Calculated properties

Crystal; System; Functional; Remark; Si 2p CLS vs. the average BE inside defect-free Si [eV]
SiO2/Si(110); "Si atom (bonded to 3 Si at 2.35 to 2.41 Å; 2.1 Å from the defect's centre; 3.0 Å into the Si from the interface) at a Si vacancy (charge -1; spin moment 1 μB; 4.8 Å into the Si from the interface) in a stack"; PBEsol ΔSCF on HSE06 geometries; "atoms' shifts narrowly missed their lab check; one small model of the interface; the mean of any spin-split line; the frozen core made Si's shifts 12% too large in test molecules"; -0.84